- HgHfV2O8 in P-1: r²SCAN+U net magnetic moment μ 0.00 μB per atom
- NiS2 in Fd-3m: r²SCAN+rVV10 net magnetic moment μ 0.00 μB per atom
- tantalum oxyphosphate in Imm2: DFT (r2SCAN) net magnetic moment μ 0.00 μB per atom
- NaTiO2 in Fd-3m: DFT (r2SCAN) (remark: the magnetic order is undecided) net magnetic moment μ 0.00 μB per atom
- CsScP2Se6 in P212121: r²SCAN+rVV10 net magnetic moment μ 0.00 μB per atom
- HgZn4Te5 in R3m: HSE06+D3 net magnetic moment μ 0.00 μB per atom
- ZnSb2 in I-42d: r²SCAN+rVV10 net magnetic moment μ 0.00 μB per atom
- PdPtBe2 in Fm-3m: DFT (r2SCAN) net magnetic moment μ 0.00 μB per atom